Computed values

When Sb$_3$GaSe$_2$S$_2$Te$_2$ (space group Cm, no. 8) is calculated with HLE17, the m$_h$* (harmonic average over directions) is 0.558 m₀.
We ran PET-OMAD-S (machine-learned potential) on NbIr3 (space group Pm-3m) and found that its heat of formation is -0.6 eV/atom.
We ran HSE12s on Mg2Y2ZnAu3 (space group I4mm) and found that its volume per atom is 21 Å³ per atom.
When Tl2O (space group P-3m1) (on the lattice of Cs2O) is calculated with r2SCAN+rVV10, the average nearest-neighbor distance ⟨d$_{NN}$⟩ is 2.711 angstrom and the ⟨d$_{NN}$⟩ (Tl site, 3-fold coordination) is 2.711 angstrom.